DFT (PBE) gives In6GaSb7 (R3m) (-1.6% biaxial strain in the (0001) plane) a mean atomic volume of 34.8 Å³ per atom. DFT (PBEsol) gives GaAl3As4 (Amm2) (-2.4% biaxial strain in the (100) plane) a ΔE vs. the undeformed cell of 12.59 meV/atom and an average in-plane normal stress (+ tensile, − compressive) of -3.676 GPa. DFT (PBEsol) predicts that NbMnC (Pnc2) (+2.4% [001] uniaxial strain) has a net magnetic moment μ of 0.51 μ_B/atom. optB86b-vdW gives GeSi$_5$ (P3m1) (+2% biaxial strain parallel to (0001), zero out-of-plane strain) a computed energy gap of 0.37 eV. SCAN gives FeSi-type PtAl a DOS within ~0.2 eV of E$_F$ of 0.151 states/eV per atom. PBE+U predicts that yttrium manganese copper oxide (YMn₄Cu₃O₁₂) (Im3̄, #204) has a maximum site-projected spin moment of 3.740 Bohr magnetons. r²SCAN+rVV10 gives ScGa$_2$AlO$_6$ (P$\bar{6}$m2) an average electron effective mass of 0.30 m₀. DFT (PBE) gives SrAl$_2$TaO$_6$ (P4/mmm) (at 2 GPa) a DOS within ~0.2 eV of E$_F$ of 0.187 states/eV per atom. vdW-DF2 gives In2GaAlP4 (R3m) (+2.4% uniaxial strain along [11-20], other dimensions held) an average electron effective mass of 0.09 m₀. r2SCAN meta-GGA gives Al$_4$PSb$_3$ (Pmm2) ((001) biaxial strain, ε = -1%) (remark: doubtful) an average electron effective mass of 0.26 m₀. rigid-ion Morse (force field) gives ZrGeSi$_2$O$_8$ (C2/m) (at 2 GPa) a mean atomic volume of 9.6 Å³ per atom. DFT (PBEsol) gives Ba$_3$Ti$_2$O$_7$ (Fmm2) a largest Ti–ligand distance in the first coordination shell of 2.080 Å.